In experiments on Li2O2 (P63/mmc), the density is 2.3 g/cm³. When Li2O2 [P-6m2] is calculated with r2SCAN, the E_above_hull is 31 meV atom⁻¹, the E_coh per atom is 3.71 eV per atom and the density is 2.33 g/cc.